Relaxed structures from a DFT study of one Y atom on free-standing monolayer h-BN with a 21.8° tilt boundary of pentagons and heptagons, with N-N bonds

They can include metastable forms and reference structures, such as a clean host or a free molecule. Learned potentials proposed many of the starting structures, and made any amorphous part.

A slab (B48N48Y, net moment 1 μB), relaxed in r2SCAN+rVV10:
97
Lattice="13.253 0 0 0 19.338 0 0 0 14" pbc="T T F"
N 2.925 0.002 5.599
N 9.547 0.005 5.639
B 3.786 1.111 5.725
B 3.787 18.232 5.744
N 5.159 0.718 5.776
B 10.39 1.108 5.848
B 10.397 18.23 5.815
N 5.16 18.626 5.787
B 8.145 0.001 5.88
N 11.776 18.626 5.928
B 1.537 19.336 5.888
N 11.772 0.71 6.006
N 0.962 1.366 6.038
N 7.582 1.365 6.037
B 6.172 1.688 6.018
N 3.294 2.402 5.957
N 9.916 2.4 6.035
N 3.297 16.945 5.992
N 9.918 16.93 5.971
B 6.175 17.655 6.023
N 7.585 17.975 6.022
B 12.818 1.699 6.114
B 1.873 2.531 6.123
B 8.491 16.808 6.118
N 0.976 17.985 6.079
B 8.484 2.527 6.151
N 5.68 3.065 6.215
B 4.268 3.412 6.245
N 5.682 16.28 6.23
B 1.876 16.82 6.167
B 12.82 17.661 6.223
N 12.308 3.067 6.264
B 10.894 3.412 6.301
B 4.27 15.935 6.276
B 10.897 15.925 6.281
N 12.306 16.274 6.3
N 1.4 3.861 6.42
N 8.021 3.862 6.423
N 8.024 15.477 6.408
B 6.608 4.139 6.473
B 13.243 4.144 6.494
B 6.612 15.204 6.478
B 13.242 15.205 6.53
N 1.401 15.491 6.476
N 3.787 4.726 6.579
N 10.413 4.726 6.608
N 3.789 14.623 6.618
N 10.414 14.61 6.59
B 2.353 4.929 6.659
B 8.975 4.927 6.672
B 2.353 14.423 6.704
B 8.978 14.411 6.657
N 6.142 5.479 6.768
N 12.771 5.48 6.783
B 4.737 5.789 6.831
N 6.144 13.866 6.781
N 12.772 13.862 6.802
B 11.366 5.79 6.851
B 4.738 13.558 6.856
B 11.366 13.551 6.852
N 1.873 6.234 7.02
N 8.498 6.233 7.026
N 8.499 13.107 7.02
B 0.453 6.534 7.072
B 7.076 6.531 7.067
N 4.274 7.125 7.14
B 0.454 12.811 7.095
B 7.078 12.811 7.069
N 1.874 13.113 7.055
N 10.901 7.125 7.155
N 4.275 12.221 7.163
N 10.902 12.215 7.154
B 2.848 7.256 7.311
B 9.472 7.255 7.32
B 5.184 8.267 7.333
B 11.811 8.267 7.344
B 5.184 11.078 7.341
B 11.812 11.076 7.348
B 2.848 12.09 7.336
B 9.473 12.086 7.316
N 6.593 7.881 7.368
N 13.221 7.882 7.376
N 6.594 11.461 7.371
N 13.222 11.46 7.389
N 4.635 9.671 7.474
N 11.261 9.67 7.481
B 0.966 8.841 7.705
B 7.589 8.841 7.699
B 3.195 9.671 7.708
B 9.82 9.671 7.708
B 0.966 10.5 7.713
B 7.589 10.5 7.698
N 2.364 8.494 7.761
N 8.988 8.494 7.763
N 2.365 10.846 7.773
N 8.988 10.846 7.761
Y 11.805 19.101 8.401

A slab (B48N48Y, net moment 1 μB), relaxed in r2SCAN+rVV10:
97
Lattice="13.253 0 0 0 19.338 0 0 0 14" pbc="T T F"
N 12.32 16.147 5.834
B 12.775 17.533 5.819
B 10.878 15.901 5.967
N 3.304 16.947 6.031
N 9.928 16.992 5.987
B 0 15.091 6.101
N 1.411 15.411 6.136
B 1.885 16.769 6.083
B 3.778 18.263 6.091
N 11.869 18.54 6.089
N 2.892 0.025 6.193
N 10.408 14.565 6.24
B 4.292 15.924 6.205
B 8.518 16.831 6.221
N 0.934 17.912 6.154
N 5.152 18.646 6.232
N 8.036 15.47 6.303
N 5.699 16.287 6.255
B 6.202 17.68 6.291
B 10.496 18.276 6.301
B 1.477 -0.002 6.378
N 12.777 13.771 6.411
B 2.37 14.358 6.402
B 8.98 14.382 6.426
N 3.804 14.584 6.394
B 6.628 15.196 6.392
N 7.62 17.992 6.397
N 5.147 0.715 6.455
B 3.767 1.096 6.484
B 11.36 13.501 6.513
N 6.153 13.847 6.629
B 6.188 1.647 6.743
B 4.751 13.53 6.681
B 8.241 19.307 6.732
N 0.876 1.308 6.842
N 7.606 1.315 6.842
N 3.261 2.35 6.817
B 0.458 12.76 6.817
N 1.881 13.06 6.765
N 8.502 13.085 6.815
B 1.825 2.483 6.903
N 5.674 3.024 6.944
B 7.084 12.801 6.932
B 8.503 2.478 7.007
N 12.285 3.096 7.014
B 4.256 3.37 6.996
N 8.018 3.843 7.046
N 4.282 12.208 7.035
N 10.899 12.201 6.95
N 9.668 19.254 6.98
B 10.871 3.397 7.116
N 1.379 3.844 7.086
B 6.606 4.119 7.088
B 13.225 4.163 7.066
N 10.394 4.744 7.129
N 9.917 2.329 7.181
N 3.779 4.708 7.214
B 2.342 4.919 7.244
B 8.961 4.936 7.186
N 12.762 5.523 7.19
B 11.353 5.822 7.234
B 2.852 12.083 7.184
B 9.477 12.089 7.169
B 12.727 1.733 7.268
N 6.135 5.479 7.28
B 4.731 5.79 7.343
B 5.188 11.091 7.337
B 11.808 11.089 7.264
N 6.597 11.478 7.333
N 13.222 11.46 7.264
B 10.463 1.043 7.436
N 8.486 6.27 7.416
B 0.447 6.575 7.439
N 10.89 7.174 7.428
N 1.865 6.258 7.464
B 7.067 6.559 7.466
N 4.269 7.149 7.53
B 11.806 8.316 7.54
B 9.465 7.307 7.617
N 13.216 7.94 7.635
B 5.179 8.302 7.606
N 4.631 9.711 7.611
N 11.256 9.718 7.556
B 2.841 7.294 7.684
N 6.588 7.928 7.666
B 0.962 10.555 7.728
B 7.595 10.559 7.75
B 3.191 9.731 7.843
B 9.82 9.735 7.809
N 2.36 10.906 7.762
N 8.995 10.911 7.76
B 0.96 8.912 7.91
B 7.589 8.91 7.91
N 11.793 0.923 7.991
N 2.357 8.568 8.025
N 8.989 8.572 7.993
Y 12.717 18.395 8.181

A slab (B48N48Y, net moment 1 μB), relaxed in r2SCAN+rVV10:
97
Lattice="13.253 0 0 0 19.338 0 0 0 14" pbc="T T F"
N 2.359 8.493 4.976
N 8.982 8.494 4.975
B 0.96 8.84 5.031
B 7.583 8.839 5.038
B 3.19 9.669 5.029
B 9.814 9.669 5.024
B 0.961 10.499 5.023
B 7.583 10.499 5.03
N 2.359 10.845 4.964
N 8.982 10.845 4.963
N 11.256 9.67 5.246
N 4.63 9.67 5.258
N 6.588 11.464 5.344
N 13.216 11.463 5.336
B 9.467 7.25 5.405
B 2.842 7.251 5.417
N 6.588 7.877 5.36
N 13.216 7.878 5.352
B 5.178 8.262 5.396
B 11.806 8.263 5.382
B 5.178 11.079 5.384
B 11.806 11.078 5.37
B 2.842 12.09 5.396
B 9.467 12.092 5.384
N 10.896 12.224 5.544
N 4.269 7.119 5.585
N 10.896 7.118 5.565
N 4.269 12.223 5.564
B 0.448 12.815 5.627
B 7.071 12.819 5.628
N 1.868 6.228 5.704
N 8.493 6.225 5.689
B 0.448 6.528 5.651
B 7.071 6.524 5.652
N 1.868 13.115 5.676
N 8.493 13.118 5.662
B 11.361 13.563 5.836
N 6.138 5.47 5.943
N 12.766 5.473 5.933
B 4.732 5.779 5.889
B 11.361 5.78 5.863
B 4.732 13.564 5.862
N 6.138 13.874 5.915
N 12.766 13.871 5.905
B 8.971 4.917 6.035
B 2.348 14.421 6.042
B 8.971 14.427 6.006
N 3.782 4.717 6.145
N 10.408 4.713 6.102
B 2.348 4.923 6.07
N 3.782 14.627 6.116
N 10.408 14.631 6.072
B 6.604 4.127 6.231
B 13.239 4.138 6.237
B 6.604 15.216 6.204
B 13.239 15.206 6.21
N 8.02 15.495 6.247
N 8.02 3.849 6.274
N 1.395 3.859 6.32
N 1.395 15.485 6.292
B 10.889 3.404 6.437
B 10.889 15.939 6.411
N 12.299 16.277 6.447
N 5.676 3.058 6.493
N 12.299 3.065 6.471
B 4.26 3.402 6.491
B 4.26 15.941 6.466
N 5.676 16.285 6.47
B 8.485 16.825 6.545
B 8.486 2.517 6.566
B 1.869 16.808 6.638
N 7.581 17.983 6.645
N 7.581 1.358 6.657
B 6.166 1.679 6.678
B 12.82 1.717 6.71
N 9.915 2.39 6.732
B 1.869 2.534 6.658
N 9.915 16.952 6.709
B 12.82 17.624 6.695
B 6.166 17.662 6.664
B 8.143 0.001 6.817
N 0.95 1.385 6.792
N 3.291 2.402 6.822
N 3.291 16.938 6.801
N 0.95 17.955 6.78
N 5.158 0.713 6.918
N 5.158 18.626 6.913
N 11.789 0.724 7.018
B 10.391 1.113 7.018
B 3.782 18.239 7.043
B 10.391 18.226 7.006
N 11.789 18.615 7.01
N 9.539 0 7.115
B 3.782 1.1 7.053
B 1.497 -0.001 7.223
N 2.944 -0.001 7.268
Y 13.008 19.327 9.037
